Simulation summary

Formula & Symmetry & Case & Functional & Remark & Result & expt. \\
\hline
Au₅Ag₆Zn & Immm & (001) face, 6.0 Å thick film & BEEF-vdW & doubtful: it includes the strain energy of another functional's geometry & surface energy 0.82 J/m2 & - \\
LiC₂HO₂ & P-1 & As_{O} center (site 2 of 2), 1-in-16 replacement & DFT (PBEsol) & doubtful: the cell isn't fully relaxed & substitution energy 5.70 eV & - \\
Ru₂AgCu₃ & Amm2 & (010) face, 6.3 Å thick film & DFT (PBEsol) & - & surface energy 1.86 J/m2 & - \\
HfCoNiIn & F-43m & (110) face, 4.4 Å thick film & hybrid DFT (HSE06) & - & density of states within about 0.2 eV of the Fermi level 0.523 states/eV per atom; spin polarisation near the Fermi level -36.30 %; largest spin moment on one atom 1.588 μB & - \\
Ru₅Ir & P-62m & (10-10) face, 4.0 Å thick film & hybrid DFT (HSE06) & - & work function 4.30 eV & - \\
SrBeSbH & P3m1 & (11-20) surface, 8.4 Å film & hybrid DFT (HSE06) & - & distance between the film's outermost nuclei 8.271 Å; shortest distance between two atoms 1.410 Å & - \\
orthorhombic MnAl₆ & - & W_{Mn} center, 1-in-4 replacement & r2SCAN+rVV10 & - & density of states within about 0.4 eV of the Fermi level 0.353 states/eV per atom & - \\
Ca₁₀InHg₅ & Cmme & distant dopant pair & r2SCAN+SOC & - & density of states within about 0.4 eV of the Fermi level 0.799 states/eV per atom & - \\
LaPt4 & I4/mmm & - & MS-B86bl & - & formation energy -0.48 eV/atom & - \\
MgTe & R-3m & isolated sheet, 2L & DFT (LDA) & - & calculated band gap 2.42 eV & bulk MgTe (phase not stated): band gap = 3.6 eV \\
double perovskite Ca₂CoTeO₆ & - & Sr_{Ca} center, 1-in-8 replacement & DFT (PBEsol) & - & net spin moment of the cell 12 μB; largest spin moment on one atom 2.493 μB & - \\
InAl₂N₃ & Cc & (010) face, 14.6 Å thick film & SG4 & - & ionization potential 5.07 eV & - \\
Cs2TeI4 & I4/mmm & - & DFT (PBEsol) & - & calculated widest gap near the Fermi level 1.460 eV; calculated gap between filled and empty levels 1.460 eV & - \\
FeRhS₄ & P2₁/c & (010) face, 5.5 Å thick film & DFT (PBEsol) & - & surface energy 0.94 J/m2 & - \\
Nb₅Ir₄Rh & P4/mmm & (101) face, 8.4 Å thick film & hybrid DFT (HSE06) & - & density of states within about 0.2 eV of the Fermi level 0.567 states/eV per atom & - \\
SrCa₂Te₃ & Immm & (010) face, 9.6 Å thick film & HSE03 & - & calculated band gap 2.44 eV & - \\